Compound; Symmetry; System; Method; Remark; Result
uncoated GaN(10-10) substrate; -; ordered monolayer of the thiol C6H5F9S (R-SH → RS* + H*, R = 1H,1H,2H,2H-perfluorohexyl, H* on a surface anion), surface density 3.04 molecules per nm², 1 in each cell; r2SCAN+rVV10 on rev-vdW-DF2 geometries; "this kind of calculation missed its lab check; such changes were mostly too negative"; change in work function on coating (the step in the vacuum level, with no band bending) 0.94 eV
(0001) face of beta-Si3N4 carrying 6.0 OH sites and 6.0 NH sites per nm²; -; "band of the rock of CH3 bonded to N (the 3rd highest in wavenumber of 3 such; 6 modes per cell) at the reacting site after the step O-H* + Hf(NMe2)4 → O-Hf(NMe2)3* + HNMe2, supercell cross-section 1.5 nm²"; PBEsol; "not checked against measurements; the product may have lower forms"; infrared intensity (per cell, field normal to the surface) 0.4 km/mol
MgO; Fm-3m, No. 225; Hg replacing Mg, charge +1, spin 1/2, about D4h symmetry, nucleus: O with 5 Mg at 1.99 to 2.12 Å and 1 Hg at 2.29 Å, 2.29 Å from the atom with the most spin, mean of 2 alike; HSE06; -; net p spin on the atom (in its PAW sphere) -0.014 electrons
polar o-phase (Pca21) HfO2 (111) film with 10 layers of metal ions and vacuum on both sides; -; polar axis ∥ c, H2O adsorbed on both sides (4 per side per 45 Å² cell), the positive side losing 1 H⁺ per cell to the negative side; r2SCAN+rVV10; not checked against measurements; "mean bond length of OH bound to 2 cations (at the polarization's positive face) 2.17 Å; mean Bader charge of OH bound to 2 cations (at the polarization's positive face) -0.69 e; mean bond length of H2O bound to 1 cation (at the polarization's positive face) 2.28 Å; mean Bader charge of H2O bound to 1 cation (at the polarization's positive face) -0.01 e"
4H-SiC; P63mc; P on C's site next to interstitial H, on the hexagonal site of C, net spin 0 μB at charge +2 and 1 μB at charge +1, in a metastable form at charge +2; DD-r2SCAN; "one charge is never the lowest (negative U); the pair isn't bound at some charges; one vibration describes it poorly; from an extrapolated curve; such barriers missed their lab check, and real ones can be far lower"; "classical capture barrier from the configuration-coordinate curves (electron capture at charge +2) 0.00 eV; Marcus capture barrier (electron capture at charge +2) 0.00 eV; Marcus capture barrier (hole capture at charge +1) 0.00 eV"
Y; P63/mmc, No. 194; cleavage fracture on (0001) planes, interlayer spacing 2.85 Å at the cleavage plane; PBEsol on rescaled r2SCAN geometries; not checked against measurements; "relaxed work of separation (both faces together, in the 1×1 cell) 2.22 J/m²; rigid work of separation (both faces together, unrelaxed) 2.23 J/m²; peak traction (in rigid separation, estimated at r2SCAN's peak opening) 8.31 GPa"
amorphous SiO2 surface with 4.1 OH groups per nm²; -; "band of the Si-O stretch of OH bonded to Si (mixed with the bend of OH bonded to Si; motion of the slab's own bonds; the higher in wavenumber of 2 such; 2 modes per cell) at the reacting site after the step O-H* + Si(nPr)(OMe)3 → O-Si(OMe)3* + C3H8, supercell cross-section 1.5 nm²"; PBEsol; "not checked against measurements; one small patch, and a learned potential made the glass; the product may have lower forms; rough, from few k-points"; infrared intensity (per cell, summed over both in-plane directions) 27 km/mol
monoclinic ZrO2; -; F–Cl complex (F_i–Cl_O), charge +1, spin 1/2, on the O site with 3 Zr at a mean 2.09 Å, about C1 symmetry, nucleus: Cl with 1 O at 2.21 Å, 4 Zr at 2.47 to 2.92 Å and 1 F at 2.49 Å, part of the defect, 2.21 Å from the atom with the most spin; HSE06; this charge is never the stable one; "quadrupole coupling eQVzz/h of ³⁵Cl -26.9 MHz; field-gradient asymmetry η 0.53; net spin on the atom (in its Voronoi cell) 0.242 electrons; net s spin on the atom (in its PAW sphere) 0.013 electrons; net p spin on the atom (in its PAW sphere) 0.197 electrons; net d spin on the atom (in its PAW sphere) 0.005 electrons"
monoclinic HfO2 (P21/c) alloyed with Mg and Nb at 6.25% and 12.5% of the metal sites, respectively; -; zero external stress, random alloy modelled by one Hf26Nb4Mg2O64 SQS; PBEsol; not checked against measurements; "shortest edge of the pseudocubic cell 5.071 Å; middle edge of the pseudocubic cell 5.154 Å; longest edge of the pseudocubic cell 5.251 Å"
hydroxylated α-Al2O3(0001) surface with 15.3 nm⁻² of bridging OH; -; reaction O-H* + Ga(NMe2)3 → O-Ga(NMe2)2* + HNMe2 (first ligand exchange), slab area 1.37 nm² per cell; RPBE//r2SCAN+rVV10; not checked against measurements; "adsorption energy before reaction (negative if bound) 0.55 eV; reaction energy (from the separated reactants to the separated products, at the best site found) -0.33 eV"
bare Si(100), with buckled dimers (p(2×2)); -; reaction ZrCp(NMe2)3 → Zr(C5H5)(NMe2)2* + NMe2* (dissociative adsorption), 1.18 nm² cell; RPBE//r2SCAN+rVV10; not checked against measurements; "adsorption energy before reaction (negative if bound) -0.77 eV; reaction energy (from the separated reactants to the product) -0.92 eV; reaction energy (from the separated reactants to the product, at the best site found) -1.98 eV"
HfN; Fm-3m, No. 225; V_N–He complex, helium with 3 Hf and 3 N in its coordination shell; r²SCAN; rough, from a coarse k-mesh; relaxation volume 3.5 Å³